Computed values

| compound | symmetry | functional | cell length a [angstrom] | lattice parameter b [angstrom] | unit-cell parameter c [angstrom] |
|---|---|---|---|---|---|
| Co3Ba2O5 | Immm, No. 71 | PBE+U | 3.624 | 4.342 | 18.14 |